DFT results

formula & symmetry & theory & remark & energy of mixing from Cu2ZnIn2Se5 and Cu2ZnIn2S5 in the Cm structure [meV/atom] \\
\hline
Cu2ZnIn2Se2S3 & Cm & AM05 & doubtful: it includes the strain energy of another functional's geometry & 7.912 \\